With r²SCAN, we obtain for LaPd3Ge (space group I4mm) a formation energy from the elements of -0.81 eV atom⁻¹.

With r²SCAN, we obtain for SrPtAs (space group P6_3/mmc) an intensity reflection coefficient at 450 nm of 30 %, an intensity reflection coefficient at 550 nm of 55 %, an intensity reflection coefficient at 633 nm of 61 % and an intensity reflection coefficient at 650 nm of 61 %.

With r²SCAN, we obtain for Be2(BO3)Br (space group R-3c) a mean atoms-in-molecules (AIM) basin volume for Be of 1.5 Å^3, a mean atoms-in-molecules (AIM) basin volume for B of 1.6 Å^3, a mean atoms-in-molecules (AIM) basin volume for O of 15.5 Å^3 and a mean atoms-in-molecules (AIM) basin volume for Br of 42.8 Å^3.

With r2SCAN shifted to the HSE06 gap, we obtain for NaAg2LuF8 (space group I422) a zero-frequency electronic refractive index of 1.67, an electronic part of the relative permittivity (ε_el) of 2.80, a refractive index n (λ = 589 nm) of 1.73, a Δn (long-wavelength limit) of 0.130, a refractive-index anisotropy at 589 nm of 0.178 and a reciprocal dispersive power of 11.

Calculations on KTl(CN)4 (space group I4_1/a) with r²SCAN yield a C11 of 17.8 GPa, a C12 of 7.4 GPa, a C13 of 6.9 GPa, a C33 of 15.6 GPa, a C44 of 4.6 GPa and a C66 of 2.3 GPa.

With r²SCAN, we obtain for gamma-brass Pt2Zn11 an absorption cross section per unit volume of a small sphere in water from 400 to 700 nm of 8.9 μm²/μm³ and an absorption cross section per unit volume of a small sphere in water from 700 to 1350 nm of 2.9 μm²/μm³.

Calculations on C12H9BrClN3O3 (space group Cc) with r2SCAN+rVV10 yield a C11 of 31.6 GPa, a C12 of 6.4 GPa, a C13 of 9.6 GPa, a C22 of 23.4 GPa, a C23 of 12.3 GPa and a C33 of 20.7 GPa.

Calculations on Fe4O3F5 (space group P-1) with r2SCAN+U yield an average Fe Bader charge of 1.89 e, an average O Bader charge of -1.21 e and an average F Bader charge of -0.79 e.

Calculations on BaMg2Ge2 (space group P4/nmm) with r²SCAN yield a bare plasma frequency ω_pl of 4.36 eV, a root mean square (RMS) electron velocity on the Fermi surface of 8.97 ×10⁵ m/s, a resistivity–mean free path product (ρλ) of 26.8 ×10⁻¹⁶ Ω m², a minimum plasma frequency of 0.61 eV, a largest principal value of ω_p of 5.32 eV and a ρλ along the most favorable axis of 18.1 ×10⁻¹⁶ Ω m².

With r2SCAN+rVV10, we obtain for Ce2CI2 (space group R-3m) a volume of 29.4 Å³/atom.

Calculations on AgPF6 (space group Fm-3m) with r2SCAN+SOC yield an electronic band gap at the r2SCAN+SOC level of 3.80 eV.

With r2SCAN+rVV10, we obtain for RbLaSiTe4 (space group P2_1/m) a distance to the convex hull of 0.0 meV per atom, a cohesive energy of 3.90 eV atom⁻¹, a ρ of 4.95 g/cm³ and a formation enthalpy with spin-orbit coupling of -1.056 eV atom⁻¹.

Calculations on TlPrMo2O8 (space group P4/nnc) with r²SCAN (remark: 4f levels left out) yield a theoretical slope of the minimum direct gap vs. ln(V/V_0) of 6.35 eV and a hydrostatic bulk modulus of 50.2 GPa.

With r²SCAN, we obtain for VFe5Al2 (space group I4/mmm) an average V Bader charge of 0.84 e, an average Fe Bader charge of -0.65 e and an average Al Bader charge of 1.21 e.

Calculations on Nb3CrMn2 (space group P4/mmm) with r²SCAN yield a niobium 4d density of states at the Fermi energy per eV per niobium atom of 0.21, a chromium 3d density of states at the Fermi energy per eV per chromium atom of 0.55 and a manganese 3d density of states at the Fermi energy per eV per manganese atom of 0.37.

With r2SCAN+U+rVV10, we obtain for RbMnAsCl6 (space group P312) a formation energy from the elements of -1.38 eV atom⁻¹.

With r2SCAN+rVV10, we obtain for Cs2SbCl6 (space group I41/amd) a band center ε_3p − E_F of occupied Cl states of -3.15 eV.

Calculations on Sc3Ir2Si4 (space group C2/m) with r²SCAN yield a L* (CIELAB colour) of 75, a CIE 1976 a* coordinate of 0.00, a CIELAB b* (+ yellow, − blue) of 2 and a chroma C* of 2.

With r2SCAN+U, we obtain for In3WO7 (space group P1) a number of electrons in occupied 5s states per In atom of 0.6, a barycentre of the filled part of the In 5s band referenced to the valence band edge E_v of -5.97 eV, a number of electrons in occupied 5p states per In atom of 0.7, a barycentre of the filled part of the In 5p band referenced to the valence band edge E_v of -4.41 eV, a number of electrons in occupied 5d states per W atom of 3.1 and a barycentre of the filled part of the W 5d band referenced to the valence band edge E_v of -4.79 eV.

With r²SCAN, we obtain for Ag2SnGeS4 (space group Ama2) an effective mass of electrons of 0.54 m0.

With r²SCAN, we obtain for Ca7ZrN6 (space group Ibam) a DOS effective mass m_d* of the conduction band of 0.44 m0, an effective DOS N_c (T = 300 K) of 7.4e+18 cm⁻³, an energy separation between the two lowest conduction bands of 1.04 eV, an effective mass (holes) of 2.9 m0, a density of states effective mass of holes of 3.4 m0 and an effective valence band density of states (300 K) of 1.6e+20 cm⁻³.

Calculations on K2MgSi3O8 (space group P1) with r²SCAN yield a volume of 14.5 Å³/atom.

With r²SCAN, we obtain for BaHfAu2Ga2 (space group P-6m2) a G-modulus of 39.4 GPa, an E-modulus of 102 GPa, a negative ratio of transverse to axial strain of 0.29, a ρ of 10.3 g/cm³, a hydrostatic bulk modulus of 78.4 GPa and an A^U of 0.65.

With r2SCAN+rVV10, we obtain for Rb2PdBr4Cl2 (space group I4/mmm) a volume of 29.1 Å³/atom.

With r2SCAN+rVV10, we obtain for C16H28N2O5 (space group P1) a mean atoms-in-molecules (AIM) basin volume for C of 7.9 Å^3, a mean atoms-in-molecules (AIM) basin volume for H of 6.2 Å^3, a mean atoms-in-molecules (AIM) basin volume for O of 15.5 Å^3 and a mean atoms-in-molecules (AIM) basin volume for N of 11.1 Å^3.

Calculations on La2Ga3Ge2 (space group C2/m) with r²SCAN yield an interband ε_2 at 0.5 eV of 37, an interband ε_2 at 0.75 eV of 28, an interband ε_2 at 1 eV of 25, an interband ε_2 at 1.25 eV of 26, an interband ε_2 at 1.5 eV of 22 and an interband ε_2 at 2 eV of 23.

Calculations on CuInZrS3 (space group P21/m) with r²SCAN yield a r2SCAN E_g w/o SOC of 0.67 eV.

Calculations on V2CoNiIr2Al2 (space group P-4m2) with r²SCAN yield a formation energy from the elements of -0.64 eV atom⁻¹.

With r²SCAN, we obtain for CaZnGa3 (space group I4mm) a L* (CIELAB colour) of 82, a CIE 1976 a* coordinate of 2, a CIELAB b* (+ yellow, − blue) of 2 and a chroma C* of 3.

Calculations on Rb4AuHCl2 (space group P2/m) with r2SCAN+rVV10 yield a minimum Rb–H interatomic distance of 3.20 Å, a minimum Rb–Cl interatomic distance of 3.21 Å and a minimum Rb–Au interatomic distance of 3.33 Å.

Calculations on Co5CuAl6 (space group Cmmm) with r²SCAN yield a mean atoms-in-molecules (AIM) basin volume for Co of 18.2 Å^3, a mean atoms-in-molecules (AIM) basin volume for Cu of 16.7 Å^3 and a mean atoms-in-molecules (AIM) basin volume for Al of 5.5 Å^3.

Calculations on CrCo2Pd6 (space group Fmmm) with r²SCAN yield an average Cr Bader charge of 1.01 e, an average Co Bader charge of 0.44 e and an average Pd Bader charge of -0.32 e.